crystal  symmetry  method  result
Ca2RuTaO6  C2/m  DFT (r2SCAN)  density of states within about 0.2 eV of the Fermi energy 0.224 states/eV per atom; spin polarisation near the Fermi level -99.55 %; largest atomic spin magnetic moment 0.808 Bohr magnetons
Zr2CrAg  P4/mmm  revTPSS  density of states within about 0.2 eV of the Fermi energy 1.020 states/eV per atom; average band velocity magnitude at EF 3.019 10⁵ m/s